DFT results

| Crystal | Symmetry | System | Method | Remark | Electron affinity (EA) [eV] |
|---|---|---|---|---|---|
| ordered Sn0.25Si0.75 | Pmmn, no. 59 | (100) surface plane, 12.1 Å film, hydrogen-capped | r2SCAN+rVV10 | - | 3.5 |
| SbS2 | C2/m, no. 12 | two-dimensional crystal, 2 layers | HSE06+D3 | doubtful | 3.7 |
| Fe2PVO7 | - | thin (010)-oriented layer, about 8 Å thick ({11-20} on the underlying hexagonal axes) | DFT-HSE06 | doubtful: this k-mesh is coarse for a metal | 4.1 |
| HgSe | - | two-dimensional crystal | HSE03 | - | 3.9 |
| SiTe | Cmc21, no. 36 | two-dimensional crystal, 2 layers | r2SCAN+D3(BJ) | - | 3.9 |
| Cd2Zn3S2Se3 | R3m | (11-20) surface, 6.0 Å film | DFT-HSE06 | - | 3.6 |
| α-cristobalite GeO2 | - | (001) surface plane, 9.0 Å film | DFT-HSE06 | - | 5.2 |
| K5AuCl4 | C2/m, no. 12 | (100) surface plane, 12.9 Å film | HSE12s+SOC | - | 0.9 |